Calculated properties

Within RPBE//r²SCAN+rVV10, the reaction InCH3(g) + NH2* → NH(InH(CH3))* (insertion in a surface bond) at a surface Ga atom on H/GaN(0001), with the reaction site excluded from the H coverage (H on three top atoms in four, a neighbouring Ga bears H, 1.05 nm² cell) (remark: not checked against measurements; the surface rearranged as it relaxed) is found to have an activation barrier (from the adsorbed state) of 2.91 eV, a transition-state energy (relative to the separated reactants) of 1.17 eV and a reverse barrier of 1.69 eV.
Within PBEsol on HSE06 geometries, the Zn_Si–F_i center in Si (elemental silicon) (charge 0, spin 1/2, about Cs symmetry, nucleus: Si with 1 Zn at 2.32 Å and 3 Si at 2.32 to 2.35 Å, 4.12 Å from the atom with the most spin, mean of 2 alike) (remark: the isotropic part lacks core polarization) is found to have an isotropic ²⁹Si hyperfine coupling a of -7.18 MHz and an axial ²⁹Si hyperfine coupling b (A∥ = a + 2b) of -4.76 MHz.